Simulation summary

Formula & Symmetry & Functional & Result \\
\hline
CsNiCrF6 & Imma & PBE+U & net spin moment 0.00 μB per atom \\
Ag$_{3}$Au & No. 166 & PBEsol & unit-cell parameter a 2.873 Å; c-axis lattice parameter 28.04 Å; calculated density 12.94 g/cc; average nearest-neighbor distance 2.858 Å; shortest interatomic distance involving Au 2.873 Å \\